First-principles data

| Formula | Space group | Functional | Optical reflectivity R at 450 nm [%] | Optical reflectivity R at 550 nm [%] | Optical reflectivity R at 633 nm [%] | Optical reflectivity R at 650 nm [%] |
|---|---|---|---|---|---|---|
| Ba₂Ga₂Si₂Sr | Immm | DFT (r2SCAN) | 45 | 38 | 42 | 42 |
| Al₈SrY₃ | R3m | DFT (r2SCAN) | 56 | 63 | 59 | 59 |
| Ir₃MgNb₂ | P4/mmm | DFT (r2SCAN) | 58 | 58 | 55 | 55 |
| AuNiZn₂ | I4/mmm | DFT (r2SCAN) | 54 | 48 | 56 | 57 |
| Ti8ZnC4 | C2/m | DFT (r2SCAN) | 40 | 43 | 45 | 45 |
| RuAl14 | P42/mnm | DFT (r2SCAN) | 79 | 80 | 81 | 81 |
| LaNi₄Pd | Cmmm | DFT (r2SCAN) | 56 | 58 | 60 | 61 |
| Fe₄RuTa₅ | P4/mmm | DFT (r2SCAN) | 52 | 54 | 53 | 53 |
| B₁₂Y | Fm3̄m | DFT (r2SCAN) | 37 | 33 | 29 | 27 |
| Ti3PtC | R-3c | DFT (r2SCAN) | 48 | 47 | 42 | 42 |
| Al₂Ni₉Ti | P4/mmm | DFT (r2SCAN) | 62 | 65 | 68 | 69 |
| BaPt2Si4 | I4/mmm | DFT (r2SCAN) | 50 | 61 | 62 | 62 |
| Ta3Al3B | Fd-3m | DFT (r2SCAN) | 48 | 53 | 53 | 53 |
| La2MgIr2 | Immm | DFT (r2SCAN) | 47 | 44 | 46 | 47 |
| PoTb | Fm3̄m | r2SCAN+rVV10 | 21 | 17 | 35 | 38 |
| As₂Ba₂Ga₂P | C2/m | r2SCAN+rVV10 | 39 | 35 | 39 | 39 |
| BrHPaSe | R3m | r2SCAN+rVV10 | 27 | 23 | 20 | 19 |
| Ge₃Ni₁₂W | P4/mmm | DFT (r2SCAN) | 57 | 61 | 67 | 68 |
| AlCoPdTi | F4̄3m | DFT (r2SCAN) | 49 | 49 | 50 | 49 |
| Hf₃Pt₄Zn₂ | C2/m | DFT (r2SCAN) | 42 | 47 | 53 | 54 |
| NbS₂Sn | P6̄m2 | DFT (r2SCAN) | 42 | 44 | 47 | 48 |
| Ba3Ag2In4 | C2/m | DFT (r2SCAN) | 49 | 52 | 54 | 55 |
| Cr₂NPtV | P4/mmm | DFT (r2SCAN) | 55 | 54 | 54 | 55 |
| Ag₃Al₄ | R3m | DFT (r2SCAN) | 83 | 82 | 80 | 81 |